DFT-r2SCAN run on Li2Ce2O2TeSe in P4mm finished: electron effective mass in the ab plane = 2.2 mₑ
DFT-r2SCAN run on BaSb(PO₄)₂ in #147 finished: electron effective mass in the ab plane = 2.3 mₑ, m_e* along c = 22 mₑ